formula, system, functional, Mg-N distance (center to ligand) [Å], N-Mg-N angle [degrees]
gaseous Mg(NEtMe)2⁻, "doublet, anion of: bis(ethylmethylamido)magnesium", ωB97X-D3(BJ), 1.988, 122